Computed values

Crystal & Method & Remark & Harmonic (Allen-Feldman) thermal conductivity at 600 K [W m⁻¹ K⁻¹] \\
\hline
a-Si₀.₇₉Zr₀.₁₆Al₀.₀₅O₀.₈₇N₀.₇₄ & r2SCAN+rVV10 & a learned potential made the glass; this method failed its lab check; its conductivities tend to be low & 1.23 \\